At the ωB97M-V/C-PCM//B3LYP-D4 level, the aqueous-phase reaction of H2O with Si(SiH3)2(OH)-SiH3 (Si cluster model) that breaks the Si-Si bond (no further explicit waters, etchant at 1 mol/L, direct path with no adduct) (remark: this method missed its lab check) shows a ΔG‡ at 25 °C (maximum rise in G from the reactants or any prior minimum) of 149.4 kJ/mol and a log10 of the reaction rate per bond in 1/s from the Eyring equation for pure water at 25 °C of -13.4.

According to ωB97M-V/C-PCM//B3LYP-D4, aqueous-phase scission of the silicon–oxygen bond in SiF3-OSi(OSiH3)3 (a molecular model for SiO2) by the HF2⁻ ion (associative pathway, 3 additional explicit waters, etchant concentration 1 mol/L) (remark: this method missed its lab check; rough, as its top isn't a saddle) has a ΔG‡ at 25 °C (maximum rise in G from the reactants or any prior minimum) of 32.1 kJ/mol and a log₁₀(k_TST/s⁻¹) per bond (25 °C, [etchant] = 1 M) of 7.2.

According to LC-ωPBE-D3(BJ)/SMD//B3LYP-D4, the P-O bond-breaking step in PSG wet etching by water alone (cluster model PO(OH)2-OSi(OH)3) (+3 explicit H2O, pure H2O, associative) (remark: this method missed its lab check) has a ΔG‡ at 25 °C (maximum rise in G from the reactants or any prior minimum) of 134.9 kJ/mol and a log10 of the reaction rate per bond in 1/s from the Eyring equation for pure water at 25 °C of -10.8.

According to PBE0-D3(BJ)/SMD//B3LYP-D4, Si–Cl bond cleavage in Si(OH)3-Cl by HF in aqueous solution (3 extra explicit H2O, [etchant] = 1 M, associative alternative to the lowest pathway found) (remark: this method missed its lab check) has a ΔG‡ at 25 °C (maximum rise in G from the reactants or any prior minimum) of 50.1 kJ/mol.

At the PBE0-D3(BJ)/SMD//B3LYP-D4 level, the SiON wet-etch step in which HF cleaves the Si-N bond of the model cluster Si(OSiH3)2(NH2)-NHSiH3 in water (3 extra explicit H2O, [etchant] = 1 M, associative alternative to the lowest pathway found) (remark: this method missed its lab check; ωB97M-V's Si-N barriers are far below those from measured etch rates) shows a ΔG‡ at 25 °C (maximum rise in G from the reactants or any prior minimum) of 62.3 kJ/mol.

At the r2SCAN-D4/SMD//B3LYP-D4 level, the aqueous oxidation of the Si-C bond of Si(OH)3-CH3 (a cluster model of a low-k organosilicate) by peracetic acid (3 further explicit waters, etchant at 1 mol/L, an alternative to the lowest path found, multistep oxidation) (remark: this method missed its lab check; a structure keeps a stray imaginary mode) shows a ΔG‡ at 25 °C (maximum rise in G from the reactants or any prior minimum) of 108.2 kJ/mol.

According to r2SCAN-D4/SMD//B3LYP-D4, the aqueous cleavage of the Si-H bond of SiHF2-H by OH⁻ (3 further explicit waters, etchant at 1 mol/L, an alternative to the lowest path found, associative path) (remark: this method missed its lab check; rough, as a constrained structure stands in for a saddle) has a ΔG‡ at 25 °C (maximum rise in G from the reactants or any prior minimum) of 62.8 kJ/mol.

At the ωB97M-V/SMD//B3LYP-D4 level, the Si–N scission reaction between F⁻ and a water-solvated silicon nitride cluster (SiF3-NHSiH3) (1 further explicit water, etchant at 1 mol/L, an alternative to the lowest path found, associative path) (remark: this method missed its lab check; with so few waters the separated reactants lie too high, so the etchant seems too reactive; ωB97M-V's Si-N barriers are far below those from measured etch rates) shows a ΔG‡ at 25 °C (maximum rise in G from the reactants or any prior minimum) of 86.0 kJ/mol.

According to PBE0-D3(BJ)/SMD//B3LYP-D4, the aqueous cleavage of the Si-H bond of Si(OH)F2-H by HF (3 further explicit waters, etchant at 1 mol/L, an alternative to the lowest path found, associative path) (remark: this method missed its lab check) has a ΔG‡ at 25 °C (maximum rise in G from the reactants or any prior minimum) of 64.7 kJ/mol.

At the ωB97M-V/SMD//B3LYP-D4 level, the aqueous cleavage of the Si-C bond of Si(OH)3-CH2SiH3 (a cluster model of SiC or SiCO) by HF2⁻ (4 further explicit waters, etchant at 1 mol/L, associative path) (remark: this method missed its lab check) shows a ΔG‡ at 25 °C (maximum rise in G from the reactants or any prior minimum) of 142.9 kJ/mol, a log₁₀(k_TST/s⁻¹) per bond (25 °C, [etchant] = 1 M) of -12.2 and a log_10 of the per-bond second-order Eyring rate constant (M⁻¹ s⁻¹) at 25 °C in the dilute limit of -12.2.

According to PBE0-D3(BJ)/SMD//B3LYP-D4, the aqueous cleavage of the In-O bond of In(OH)2(H2O)-OZn(OH)(H2O)2 (a cluster model of an oxide of In, Ga, Zn or Sn, such as IGZO or ITO) by H3PO4 (3 extra explicit H2O, [etchant] = 1 M, incoming ligand coordinates to the metal first) (remark: this method missed its lab check; the metal has fewer neighbors than in many solids, so may react far more easily than its film; the metal may hold too few waters; ωB97M-V's barriers on metals are below measured ones; forms with a further bridge, which can be much lower, were left out) has a ΔG‡ at 25 °C (maximum rise in G from the reactants or any prior minimum) of 24.3 kJ/mol and a log₁₀(k_TST/s⁻¹) per bond (25 °C, [etchant] = 1 M) of 8.5.

At the r2SCAN-D4/SMD//B3LYP-D4 level, the aqueous cleavage of the Si-O bond of Si(OH)3-OSiH3 (a cluster model of SiO2) by water (helped by acetic acid) (3 further explicit waters, etchant at 1 mol/L, associative path) (remark: this method missed its lab check) shows a ΔG‡ at 25 °C (maximum rise in G from the reactants or any prior minimum) of 71.4 kJ/mol and a log₁₀(k_TST/s⁻¹) per bond (25 °C, [etchant] = 1 M) of 0.3.